First-principles data

* gadolinium vanadate (space group I4_1/amd), Zr-on-vanadium substitution (Zr_{V}), 16.7% Zr: DFT-PBEsol M_tot per cell 41 Bohr magnetons, maximum site-projected spin moment 6.880 Bohr magnetons
* ordered In0.5Ga0.5P (space group P1), Fe-on-Ga substitution (Fe_{Ga}) (site 1 of 2), 1 in 8: DFT-PBEsol (remark: doubtful: the moment doesn't fit the electron count, so bands are partly filled on this k-mesh) M_tot per cell 4.278 Bohr magnetons, maximum site-projected spin moment 3.015 Bohr magnetons
* Si2CN4 (space group Pc), Ni-on-Si substitution (Ni_{Si}), 1 in 8: TASK M_tot per cell 3.996 Bohr magnetons, maximum site-projected spin moment 1.931 Bohr magnetons
* SnAg2MgS4 (space group P-42m), Cl-on-S substitution (Cl_{S}), 1 in 16: DFT-PBEsol M_tot per cell 0.926 Bohr magnetons, maximum site-projected spin moment 0.155 Bohr magnetons
* ordered Zr0.75Hf0.25O2 (space group Pmm2), N-on-O substitution (N_{O}) (site 1 of 6), 12.5% N: DFT (LDA) M_tot per cell 1 Bohr magnetons, maximum site-projected spin moment 0.272 Bohr magnetons
* 2H-molybdenum disulfide, Co-on-Mo substitution (Co_{Mo}), 1 in 8: DFT (LDA) (remark: doubtful: the moment doesn't fit the electron count, so bands are partly filled on this k-mesh) M_tot per cell 1.931 Bohr magnetons, maximum site-projected spin moment 1.200 Bohr magnetons
* Ga7Te10 (space group R32), Zr-on-Ga substitution (Zr_{Ga}) (site 1 of 3), 1 in 14: B3LYP M_tot per cell 1 Bohr magnetons, maximum site-projected spin moment 0.624 Bohr magnetons
* Au2BaSiSe4 (space group I222), neutral Si-on-Au antisite defect (Si_{Au}), 32-atom cell: DFT-PBEsol (remark: doubtful: the moment doesn't fit the electron count, so bands are partly filled on this k-mesh) M_tot per cell 0.812 Bohr magnetons, maximum site-projected spin moment 0.135 Bohr magnetons
* ordered Mg0.4Zn0.6Se0.4Te0.6 (space group Cm), In-on-Zn substitution (In_{Zn}) (site 1 of 3), 1 in 9: DFT-HSE06 (remark: doubtful) M_tot per cell 0.500 Bohr magnetons, maximum site-projected spin moment 0.135 Bohr magnetons
* stannite-type copper zinc germanium sulfide, Cr-on-Ge substitution (Cr_{Ge}), 1 in 5: r2SCAN+rVV10 M_tot per cell 2 Bohr magnetons, maximum site-projected spin moment 2.319 Bohr magnetons
* SnZnCoO4 (space group Imma), neutral Zn-on-Co antisite defect (Zn_{Co}), 28-atom cell: DFT-HSE06 M_tot per cell 9 Bohr magnetons, maximum site-projected spin moment 2.676 Bohr magnetons
* PbB2ZrO6 (space group R-3), neutral B vacancy (V_{B}), 30-atom cell: r2SCAN+rVV10 M_tot per cell 1 Bohr magnetons, maximum site-projected spin moment 0.224 Bohr magnetons